freestanding Hf0.5Zr0.5O2 membrane with (111) faces and 5 cation layers, derived from the polar oIII polymorph (Pca2_1), polar axis along c, alternating Hf and Zr planes, 5 H2O adsorbed per 45 Å² surface cell on each side
functional: PBEsol on r2SCAN+rVV10 geometries
remark: the same calculation in r2SCAN+rVV10 missed its lab check; includes the effect of the field from its faces' net charge
binding energy per adsorbed H2O relative to the pristine film (negative for favorable binding): -1.058 eV

Ir_3 on H-terminated Si(100)-(2×1), one H per dimer atom, putative global minimum, including any reaction with the surface
functional: GGA-PBEsol
remark: the same calculation in r2SCAN+rVV10 missed its lab check; may include a change of the surface itself; it reacts with the surface, and a lower structure may well be missing
average adatom–adatom binding energy per atom of the cluster, isolated-adatom reference (positive = attractive): 0.67 eV
formation energy per atom with respect to bulk metal: 0.99 eV
Eb/n relative to isolated gas-phase atoms (positive = bound): 7.39 eV

amorphous InGaZnO4, In atom (bonded to 5 O; to 6 O without the defect; 2.28 Å from the defect) at an O vacancy (charge 0; the missing O was bonded to 3 In and 1 Zn; nearest metals In at 1.7 Å, Zn at 1.7 Å, In at 2.3 Å, In at 2.6 Å and Ga at 3.6 Å)
functional: r²SCAN
remark: such values missed their lab check, which had only other elements; a learned potential made the glass; the sign means little, as η is near 1
¹¹⁵In nuclear quadrupole coupling constant (C_Q): -198 MHz
ηQ: 0.92

α-cristobalite SiO2(101) surface with a single-silanol density of 4.9 nm⁻², reaction O-H* + SiPh(OMe)3 → O-SiPh(OMe)2* + MeOH (first ligand exchange), 1.63 nm² surface cell
functional: r2SCAN+rVV10
ΔE_ZPE of the intrinsic activation barrier (adsorbed state → TS): -0.14 eV
ZPE contribution to the saddle-point energy relative to the separated reactants: -0.13 eV
ΔZPE_ads before reaction: 0.01 eV
zero-point vibrational energy (ZPVE) correction to the reaction energy between separated reactants and separated products: -0.04 eV